* BaZrZn₄ (P6/mmm, No. 191): r2SCAN plasma frequency 3.10 eV, rms Fermi velocity 3.81 ×10⁵ m/s, resistivity times mean free path 21.6 ×10⁻¹⁶ Ω m², lowest plasma frequency 1.76 eV, highest plasma frequency 3.58 eV, resistivity times mean free path along best axis 16.9 ×10⁻¹⁶ Ω m²
* AgGa₂Al₉ (P4/mmm, No. 123): r2SCAN plasma frequency 9.34 eV, rms Fermi velocity 11.9 ×10⁵ m/s, resistivity times mean free path 7.16 ×10⁻¹⁶ Ω m², lowest plasma frequency 8.37 eV, highest plasma frequency 9.79 eV, resistivity times mean free path along best axis 6.53 ×10⁻¹⁶ Ω m²
* La₂NiAl₇ (I4₁md, No. 109): r2SCAN plasma frequency 3.13 eV, rms Fermi velocity 6.01 ×10⁵ m/s, resistivity times mean free path 33.2 ×10⁻¹⁶ Ω m², lowest plasma frequency 2.67 eV, highest plasma frequency 3.34 eV, resistivity times mean free path along best axis 30.6 ×10⁻¹⁶ Ω m²
* Nb₁₄IrPd (Cmmm, No. 65): r2SCAN plasma frequency 4.97 eV, rms Fermi velocity 4.28 ×10⁵ m/s, resistivity times mean free path 9.44 ×10⁻¹⁶ Ω m², lowest plasma frequency 4.38 eV, highest plasma frequency 5.54 eV, resistivity times mean free path along best axis 7.71 ×10⁻¹⁶ Ω m²
* Ti₄AlPN₂ (P6̄m2, No. 187): r2SCAN plasma frequency 2.87 eV, rms Fermi velocity 3.58 ×10⁵ m/s, resistivity times mean free path 21.9 ×10⁻¹⁶ Ω m², lowest plasma frequency 2.80 eV, highest plasma frequency 2.91 eV, resistivity times mean free path along best axis 21.7 ×10⁻¹⁶ Ω m²
* Mg₂Pd₂InGa (Pmc2₁, No. 26): r2SCAN plasma frequency 5.29 eV, rms Fermi velocity 7.50 ×10⁵ m/s, resistivity times mean free path 14.1 ×10⁻¹⁶ Ω m², lowest plasma frequency 4.38 eV, highest plasma frequency 6.46 eV, resistivity times mean free path along best axis 10.1 ×10⁻¹⁶ Ω m²
* Zr₉C₄O₂ (P3̄c1, No. 165): r2SCAN plasma frequency 2.19 eV, rms Fermi velocity 1.94 ×10⁵ m/s, resistivity times mean free path 22.5 ×10⁻¹⁶ Ω m², lowest plasma frequency 2.17 eV, highest plasma frequency 2.22 eV, resistivity times mean free path along best axis 21.8 ×10⁻¹⁶ Ω m²
* Sc₃Rh₄Si₄ (Immm, No. 71): r2SCAN plasma frequency 3.28 eV, rms Fermi velocity 3.85 ×10⁵ m/s, resistivity times mean free path 18.8 ×10⁻¹⁶ Ω m², lowest plasma frequency 2.71 eV, highest plasma frequency 4.14 eV, resistivity times mean free path along best axis 11.8 ×10⁻¹⁶ Ω m²
* Y₃MgAgAu₂In₂ (Amm2, No. 38): r2SCAN plasma frequency 3.75 eV, rms Fermi velocity 5.05 ×10⁵ m/s, resistivity times mean free path 18.9 ×10⁻¹⁶ Ω m², lowest plasma frequency 2.64 eV, highest plasma frequency 5.30 eV, resistivity times mean free path along best axis 9.78 ×10⁻¹⁶ Ω m²
* Cu5AgAu6 (Immm): r2SCAN plasma frequency 8.20 eV, rms Fermi velocity 11.7 ×10⁵ m/s, resistivity times mean free path 8.81 ×10⁻¹⁶ Ω m², lowest plasma frequency 7.85 eV, highest plasma frequency 8.51 eV, resistivity times mean free path along best axis 8.15 ×10⁻¹⁶ Ω m²
* RuRh5Al6 (Immm): r2SCAN plasma frequency 4.25 eV, rms Fermi velocity 7.80 ×10⁵ m/s, resistivity times mean free path 25.5 ×10⁻¹⁶ Ω m², lowest plasma frequency 4.14 eV, highest plasma frequency 4.46 eV, resistivity times mean free path along best axis 23.8 ×10⁻¹⁶ Ω m²
* Y₂RhPt₃Ge₄ (P4̄m2, No. 115): r2SCAN plasma frequency 4.46 eV, rms Fermi velocity 5.37 ×10⁵ m/s, resistivity times mean free path 13.8 ×10⁻¹⁶ Ω m², lowest plasma frequency 4.13 eV, highest plasma frequency 4.61 eV, resistivity times mean free path along best axis 12.8 ×10⁻¹⁶ Ω m²